[r²SCAN+rVV10] Cd(CH4N2S)2(SCN)2·2H2O [P-1]: formation energy per atom = -0.4 eV atom⁻¹